monoclinic HfO₂, O-site Te, charge +2, on the O site with 3 Hf at 2.04 to 2.14 Å, atom: Te with 3 O at 2.17 to 2.78 Å and 8 Hf at 2.60 to 3.47 Å, part of the defect
functional: r2SCAN ΔSCF
remark: such values missed their lab check, which had only other elements
Te 3d core-level shift with respect to Te_O in the 0 charge state: 2.50 eV
Te 3d BE shift due to initial-state effects, relative to the Te-on-O defect at q = 0: 2.48 eV
final-state contribution to the Te 3d core-level shift relative to Te on the O site in charge state 0: 0.02 eV

diamond cubic Si (Fd-3m), Pt on Si's site next to Te on Si's site, charge +2, atom: Te with 3 Si at 2.57 to 2.59 Å and 1 Pt at 2.59 Å, part of the defect
functional: PBEsol ΔSCF on r2SCAN geometries
remark: such values missed their lab check, which had only other elements; one k-point can split like atoms by about 0.3 eV
Te 3d core-level shift with respect to Te_Si in the +2 charge state: -0.49 eV

cubic GaAs, Te-H pair (Te_As–Hᵢ), charge 0, atom: Te with 4 Ga at 2.64 to 3.20 Å, part of the defect
functional: HSE06 ΔSCF on r2SCAN geometries
remark: such values missed their lab check, which had only other elements; one k-point can split like atoms by about 0.3 eV
Te 3d core-level shift with respect to Te_As in the +1 charge state: -0.65 eV